| Compound | System | Method | Remark | Solution energy (taking up monoclinic ZrO2 and giving off monoclinic HfO2) [eV per Zr] |
|---|---|---|---|---|
| free-standing (100) slab of polar orthorhombic (Pca21) HfO2 with 6 cation layers | polarization along the c axis, 1×2 cell, bare, 1 Hf replaced by Zr per 51 Å² cell, dopants in the second cation layer | one-shot HSE06 on r2SCAN+rVV10 orbitals and geometries | not checked against measurements | -0.032 |